kyanite (Al2SiO5) (space group P-1) by DFT-r2SCAN -> hole mass in the heaviest direction 4.89 mₑ, holes' distance to the next band at their edge 0.39 eV, holes' least distance to the next band, among the states near their edge 0.03 eV, distance from the holes' edge to the other spin's 0.00 eV
Ag$_{24}$OS$_{7}$F$_{8}$ (space group R3) by DFT-r2SCAN -> hole mass in the heaviest direction 2.12 mₑ, holes' distance to the next band at their edge 0.22 eV, holes' least distance to the next band, among the states near their edge 0.00 eV, distance from the holes' edge to the other spin's 0.00 eV
HfTeO$_{5}$ (space group Cc) by DFT-r2SCAN (remark: or more) -> hole mass in the heaviest direction 50 mₑ
ordered CdGeAs$_{0.5}$P$_{1.5}$ (space group C2) by DFT-r2SCAN -> hole mass in the heaviest direction 0.52 mₑ, holes' distance to the next band at their edge 0.22 eV, holes' least distance to the next band, among the states near their edge 0.15 eV, distance from the holes' edge to the other spin's 0.00 eV
Mg3Al14O24 (space group Cm) by r2SCAN+rVV10 (remark: or more) -> hole mass in the heaviest direction 50 mₑ
Ba$_{3}$Sn$_{2}$O$_{7}$ (space group I4/mmm) by DFT-r2SCAN -> hole mass in the heaviest direction 4.44 mₑ, holes' distance to the next band at their edge 0.14 eV, holes' least distance to the next band, among the states near their edge 0.00 eV, distance from the holes' edge to the other spin's 0.00 eV
Ca$_{2}$CdP$_{2}$ (space group Cmc2$_{1}$) by DFT-r2SCAN -> hole mass in the heaviest direction 1.55 mₑ, holes' distance to the next band at their edge 0.15 eV, holes' least distance to the next band, among the states near their edge 0.10 eV, distance from the holes' edge to the other spin's 0.00 eV
SrMg$_{2}$As$_{2}$ (space group P$\bar{3}$m1) by DFT-r2SCAN -> hole mass in the heaviest direction 0.69 mₑ, holes' distance to the next band at their edge 0.00 eV, holes' least distance to the next band, among the states near their edge 0.00 eV, distance from the holes' edge to the other spin's 0.00 eV
LiGe$_{2}$N$_{3}$ (space group Cmc2$_{1}$) by DFT-r2SCAN -> hole mass in the heaviest direction 6.05 mₑ, holes' distance to the next band at their edge 0.06 eV, holes' least distance to the next band, among the states near their edge 0.00 eV, distance from the holes' edge to the other spin's 0.00 eV
MgBeTe$_{2}$ (space group I$\bar{4}$2d) by DFT-r2SCAN -> hole mass in the heaviest direction 0.69 mₑ, holes' distance to the next band at their edge 0.05 eV, holes' least distance to the next band, among the states near their edge 0.00 eV, distance from the holes' edge to the other spin's 0.00 eV
KNaSiF6 (space group Pnma) by r2SCAN+rVV10 (remark: or more) -> hole mass in the heaviest direction 50 mₑ
α-PbO2-type germanium oxide (space group Pbcn) by DFT-r2SCAN -> hole mass in the heaviest direction 12.72 mₑ, holes' distance to the next band at their edge 0.15 eV, holes' least distance to the next band, among the states near their edge 0.00 eV, distance from the holes' edge to the other spin's 0.00 eV
Na$_{2}$ZnPtO$_{4}$ (space group P2/m) by a calculation of effective masses (r2SCAN on HSE06's structure, without spin-orbit coupling) (remark: or more) -> hole mass in the heaviest direction 50 mₑ
lime (calcia) by DFT-r2SCAN -> hole mass in the heaviest direction 1.41 mₑ, holes' distance to the next band at their edge 0.00 eV, holes' least distance to the next band, among the states near their edge 0.00 eV, distance from the holes' edge to the other spin's 0.00 eV
BeCN$_{2}$ (space group I$\bar{4}$m2) by DFT-r2SCAN -> hole mass in the heaviest direction 1.33 mₑ, holes' distance to the next band at their edge 0.00 eV, holes' least distance to the next band, among the states near their edge 0.00 eV, distance from the holes' edge to the other spin's 0.00 eV
Tl$_{2}$HgSiSe$_{4}$ (space group I$\bar{4}$2m) by r2SCAN+rVV10 -> hole mass in the heaviest direction 3.99 mₑ, holes' distance to the next band at their edge 0.68 eV, holes' least distance to the next band, among the states near their edge 0.47 eV, distance from the holes' edge to the other spin's 0.00 eV